{"compound": "Sr2Ga3Al", "space_group": "P-6m2", "method": "r2SCAN", "mass density [g/cm³]": 4.34, "decomposition energy (negative if stable) [meV per atom]": 3, "atomization energy per atom [eV/atom]": 3.14, "Fermi-level density of states [per eV per atom]": 0.41}